DFT results

tetragonal Rh3Si(101) surface (I4/mcm) (film thickness 6.5 Å) was studied in DFT (r2SCAN), where its density of electronic states g(E) within roughly 0.2 eV on either side of the Fermi level equals 0.969 states/eV per atom.
Within HISS+SOC, tetragonal LaPtAuSi2(100) surface (P4/nmm) (film thickness 12.9 Å) is found to have a vacuum work function of 4.22 eV.
rhombohedral Ta3In2Se6(10-11) surface (R32) (film thickness 15.1 Å) was studied in DFT (LDA) (remark: doubtful: it includes the strain energy of another functional's geometry), where its surface energy σ equals 1.08 J/m2.
Within DFT (r2SCAN), tetragonal TaWN (P4/nmm) is found to have a heat of formation of -0.83 eV atom⁻¹.